Simulation summary

| Compound | System | Method | Remark | Result |
|---|---|---|---|---|
| clean (001)-oriented C54 TiSi2 surface | surface Ti atom (bonded to 8 Si, and to F of the adsorbate; 0.1 Å above the adsorbate-free surface's top heavy atom) beside reacted CF2 (split into CF (on Si and Ti) and F (on Ti)), at a coverage of 0.64/nm² | PBEsol ΔSCF on r2SCAN+rVV10 geometries | its lab check passed, but had no case like this; the thin slab distorts; the surface is metastable, as it has a lower form; other products may be lower | Ti 2p3/2 relative binding energy (substrate line set to zero) 1.13 eV |
| hydroxylated anatase TiO2(001) surface (4.7 terminal OH/nm²) | Ti atom (in ClHOTi; bonded to O and Cl, and to 2 O of the surface) of the adsorbed product of the step (O)2TiCl2* + H2O → (O)2TiCl(OH)* + HCl (earlier: TiCl4 binds at O-H and loses Cl as HCl, then the grafted group loses Cl as HCl to another O-H), at a coverage of 0.78/nm² | HSE06 ΔSCF on r2SCAN+rVV10 geometries | its lab check passed, but had no case like this; the real surface's full reconstruction is left out; the product may have lower forms; less sure for a transition metal in a compound | Ti 2p3/2 relative binding energy (substrate line set to zero) -0.65 eV |
| pristine Pt(111) | Ti atom (in Cl3Ti; bonded to 3 Cl, and to 3 Pt of the surface) of the adsorbed product of the step TiCl4 → TiCl3* + Cl*, at a coverage of 0.94/nm² | r2SCAN ΔSCF on r2SCAN+rVV10 geometries | not checked against measurements; the program warned about the relaxation's electronic state; the product may have lower forms; less sure for a transition metal in a compound | XPS chemical shift of Ti 2p3/2 vs. Ti bonded to 4 Cl in TiCl4(g) (adsorbate-free surface work function added) -3.67 eV; initial-state Ti 2p3/2 binding energy shift (vs. Ti bound to 4 Cl in gaseous TiCl4, work function of the adsorbate-free surface added) -0.39 eV; final-state (FS) term of the Ti 2p3/2 CLS (ref. Ti bound to 4 Cl in TiCl4 gas, adsorbate-free surface WF added) -3.28 eV |
| clean TiN(100) slab | surface Ti atom (bonded to 5 N, and to Cl of the adsorbate; 0.1 Å below the adsorbate-free surface's top heavy atom; one of 3 alike) beside the adsorbed product of the step AlCl3 → AlCl2* + Cl*, at a coverage of 0.86/nm² | RPBE ΔSCF on r2SCAN+rVV10 geometries | its lab check passed, but had no case like this; the product may have lower forms | Ti 2p3/2 relative binding energy (substrate line set to zero) 0.14 eV |
| bare NiSi (010) substrate (Pnma axes, b < a, c) | Ti atom (in Br3Ti; bonded to 3 Br, and to 3 Ni and Si of the surface) of reacted TiBr4 (split into Br3Ti (on Ni and Si) and Br (on Si)), at a coverage of 0.89/nm² | r2SCAN ΔSCF on r2SCAN+rVV10 geometries | not checked against measurements; the thin slab distorts; the surface is metastable, as it has a lower form; other products may be lower; less sure for a transition metal in a compound | XPS chemical shift of Ti 2p3/2 vs. Ti bonded to 4 Br in TiBr4(g) (adsorbate-free surface work function added) -4.58 eV; initial-state Ti 2p3/2 binding energy shift (vs. Ti bound to 4 Br in gaseous TiBr4, work function of the adsorbate-free surface added) -1.42 eV; final-state (FS) term of the Ti 2p3/2 CLS (ref. Ti bound to 4 Br in TiBr4 gas, adsorbate-free surface WF added) -3.16 eV |
| pristine W(110) | Ti atom (in C4H12N2Ti; bonded to 2 N, and to 3 W of the surface) of the adsorbed product of the step Ti(NMe2)3* → Ti(NMe2)2* + NMe2* (earlier: Ti(NMe2)4 dissociates at its bond to NMe2), at a coverage of 0.88/nm² | PBEsol ΔSCF on r2SCAN+rVV10 geometries | not checked against measurements; the product may have lower forms; less sure for a transition metal in a compound | core-level Ti 2p3/2 binding-energy shift (relative to Ti bonded to 4 N in gaseous Ti(NMe2)4, after adding the adsorbate-free surface's work function) -1.36 eV |
| pristine Ta(110) | Ti atom (in C6H18N3Ti; bonded to 3 N, and to Ta of the surface) of the adsorbed product of the step Ti(NMe2)4 → Ti(NMe2)3* + NMe2*, at a coverage of 0.81/nm² | RPBE ΔSCF on r2SCAN+rVV10 geometries | not checked against measurements; the product may have lower forms; less sure for a transition metal in a compound | core-level Ti 2p3/2 binding-energy shift (relative to Ti bonded to 4 N in gaseous Ti(NMe2)4, after adding the adsorbate-free surface's work function) -1.38 eV |
| amorphous HfO2 with 6.7 OH per nm² | Ti atom (bonded to 4 F, and to 2 O of the surface) of intact adsorbed TiF4, coverage 0.84 per nm² | HSE06 ΔSCF on r2SCAN+rVV10 geometries | not checked against measurements; one small patch, and a learned potential made the glass; partly dissociated, with a bond stretched by over 18%; a bond of the surface opens; less sure, as electrons probably drifted into a level that the hole pulls down; less sure for a transition metal in a compound | Ti 2p3/2 XPS peak shift in binding energy, referenced to Ti with 4 bonded F neighbours in TiF4 vapour -3.41 eV |
| pristine Ag(111) | Ti atom (in Cl3Ti; bonded to 3 Cl, and to 3 Ag of the surface) of the adsorbed product of the step TiCl4 → TiCl3* + Cl*, at a coverage of 0.87/nm² | PBEsol ΔSCF on r2SCAN+rVV10 geometries | not checked against measurements; the product may have lower forms; less sure for a transition metal in a compound | XPS chemical shift of Ti 2p3/2 vs. Ti bonded to 4 Cl in TiCl4(g) (adsorbate-free surface work function added) -4.73 eV |
| (2×2)-O/Ru(0001) (0.25 ML, hcp hollow) | Ti atom (in Br3Ti; bonded to 3 Br, and to O and 2 Ru of the surface) of reacted TiBr4 (split into Br3Ti (on O and Ru) and Br (on Ru)), at a coverage of 0.99/nm² | RPBE ΔSCF on r2SCAN+rVV10 geometries | not checked against measurements; other products may be lower; less sure for a transition metal in a compound | XPS chemical shift of Ti 2p3/2 vs. Ti bonded to 4 Br in TiBr4(g) (adsorbate-free surface work function added) -3.67 eV |